Simulation summary

monoclinic HfO₂ (space group No. 14), complex of a Ta atom occupying a Hf lattice site and an interstitial H atom, net spin moment: 0 μB for charge 0, 1 μB for charge -1 | HISS | mass-weighted structural difference ΔQ = (Σ m_i ΔR_i²)^½ between charge states 0 and -1 1.87 amu^½ Å | largest atomic displacement between the 0 and -1 charge states 0.19 Å